Calculated properties

[r²SCAN] the rock-salt TaC(001) / fcc Rh(111) junction, listed from the bottom up, matched at 3:5 surface cells, strained by up to 2.2%, each crystal's close-packed rows turned from the last one's by 14° (remark: an idealized interface): net Bader charge of the lower TaC layer normalised by area = 2.2 e/nm², electrons lost per unit area by the upper Rh (Bader analysis, negative if gained) = -2.2 e/nm²